amorphous WO3 surface bearing 4.1 OH groups per square nanometer, a model of the native oxide on W metal, reaction O-H* + MoO2Br2 → O-MoOBr2(OH)*, A = 1.46 nm², P = 10 Pa
functional: transition-state theory on ωB97M-V//r2SCAN+rVV10
remark: r2SCAN+rVV10 missed its lab check on sticking probabilities; a lower path may exist; includes a surface proton's move; one patch of a glass that a learned potential made; the product can fall back, so it assumes a further step that takes 1 s; with estimated vibrations
log10 of the net rate per site in s⁻¹, ignoring competing reactions (150 °C): -7.7
log10 of the net rate per site in s⁻¹, ignoring competing reactions (250 °C): -9.0
log10 of the net rate per site in s⁻¹, ignoring competing reactions (350 °C): -9.8
log10 of the net rate per site in s⁻¹, ignoring competing reactions (450 °C): -10.4